C18H10Cl2 in P-1, triclinic by HSE06+D3 -> calculated band gap 1.80 eV
Y3NbO7 in Cmcm, +2.4% biaxial strain in the (001) plane by PBE0 -> calculated band gap 5.21 eV
F6HgIr in R-3, rhombohedral by LDA (remark: doubtful: the smearing may have much effect on the result) -> spin polarisation near the Fermi level -82.92 %, largest spin moment on one atom 0.559 μB
Be2Hg5Te7 in R-3m, rhombohedral by r2SCAN -> calculated band gap 0.00 eV
Ag2CaCl4 in C2/m, monoclinic by GFN1-xTB (tight binding) (remark: doubtful: it relaxed to a cell whose proportions differ from the given one's by over 8%; without LO-TO splitting) -> top optical phonon 259 cm-1
Se5TeW3 in Cm, monoclinic by GFN1-xTB (tight binding) (remark: doubtful: it relaxed to a cell whose proportions differ from the given one's by over 8%) -> mean electron mass 0.49 m_e
nickel dioxide in Fm-3m, cubic by HISS (remark: doubtful: a missing or small moment may come from starting with too little spin, or none) -> density of states within about 0.2 eV of the Fermi level 0.530 states/eV per atom, mean Fermi velocity 3.863 10⁵ m/s
AuW3 in Pm-3n, cubic, uniaxial strain ∥ [111]: +1.6% by r²SCAN+SOC -> volume 16.0 Å³/atom
Ag2Zn2AlGaSe6 in P1 by HSE06 -> lattice constant a 7.096 Å, lattice constant b 7.099 Å, lattice constant c 7.177 Å, density 5.203 g/cm³, mean distance to the nearest neighbour 2.441 Å, shortest distance from Ag to its first shell of neighbours 2.648 Å
TaW3Ni2 in Cmmm by PBEsol -> lowest optical phonon at the zone centre (negative if imaginary) 50.88 cm⁻¹
O8TiV3 in Pm, monoclinic, +3.6% shear deformation between [100] and [010] by r2SCAN -> largest spin moment on one atom 1.081 μB, energy relative to the unstrained cell 1.461 meV/atom, shear stress 0.787 GPa
Hf2TiSe3Te3 in Cm by SCAN -> density of states within about 0.2 eV of the Fermi level 0.197 states/eV per atom
silver aluminate in Pna21, orthorhombic, +1% (001) biaxial strain, out-of-plane dimension fixed by HSE06 -> calculated smallest direct gap 2.637 eV, median energy of the optical transitions 9.897 eV
Sr4Cd3Ga in Pmm2 by r²SCAN+SOC -> calculated band gap 0.00 eV
Al2Co2Pb in P-3m1, trigonal by LDA (VWN) -> density of states within about 0.2 eV of the Fermi level 0.707 states/eV per atom
Al4V5 in I4/mmm, tetragonal by optB88-vdW (remark: doubtful: it includes the strain energy of another functional's geometry) -> energy of formation -0.16 eV/atom
Ag2CdGeS3Se in Cm, monoclinic by SCAN (remark: doubtful) -> hole mass (harmonic mean over directions) 0.327 m_e
Ag4MgSn in F-43m, cubic by PBEsol -> density of states within about 0.2 eV of the Fermi level 0.164 states/eV per atom
Pb4ZnSe4Te in P3m1 by GFN1-xTB (tight binding) -> lowest optical phonon at the zone centre (negative if imaginary) 24.59 cm⁻¹
BaCo3Ni2 in P6/mmm, hexagonal by PBEsol -> density 8.214 g/cm³, mean distance to the nearest neighbour 2.533 Å, lattice constant a 5.046 Å, lattice constant c 3.956 Å, mean distance from the Co site to its 8 nearest neighbours 2.490 Å
MgO2Zn in P3m1, trigonal by LDA+U -> mean electron mass 0.28 m_e
cadmium tin phosphide chalcopyrite, +5.4% shear deformation between [110] and [001] by AK13 -> mean electron mass 0.14 m_e; vs measured: unstrained CdSnP2 (I-42d): electron mass = 0.035 m_e (density-of-states)
HfZrRuCo in F-43m by r2SCAN -> lattice constant a 6.448 Å, density 10.65 g/cm³, mean distance to the nearest neighbour 2.792 Å
BCo6Ge2 in P-62m, hexagonal by PBEsol -> density of states within about 0.2 eV of the Fermi level 1.076 states/eV per atom, spin polarisation near the Fermi level -48.07 %, largest spin moment on one atom 1.026 μB
SnVMoS6 in P3m1 by rev-vdW-DF2 -> energy of formation -0.68 eV/atom
Hf4NbS8Te2 in P3m1 by MVS -> density of states within about 0.4 eV of the Fermi level 0.278 states/eV per atom
Cu2PbAs2 in I-42d by PBEsol -> volume 21.3 Å³/atom
Br2I2Rb2Sn in I4/mmm, tetragonal by PET-OMAD-S (machine-learned potential) (remark: without LO-TO splitting) -> top optical phonon 99 cm-1
silver tetrachloroaurate in C2/m, monoclinic by r2SCAN (remark: doubtful: it includes the strain energy of another functional's geometry) -> energy of formation -0.48 eV/atom
Fe7Mn3 in P3m1, trigonal by vdW-DF2 (remark: doubtful: the cells may be in different spin or electronic states, so their differences needn't come from the stated change) -> density of states within about 0.2 eV of the Fermi level 1.436 states/eV per atom
CuGaMg2Se4 in I-4, tetragonal, pressure: 4 GPa by PBEsol -> median energy of the optical transitions 5.284 eV
BaNbP2 in R-3m, rhombohedral by HSE06 -> density of states within about 0.2 eV of the Fermi level 0.508 states/eV per atom, mean Fermi velocity 4.570 10⁵ m/s, shear modulus (Hill average) 53.94 GPa, Young's modulus (Hill average) 134.7 GPa, elastic constant C11 145.0 GPa, elastic constant C12 43.84 GPa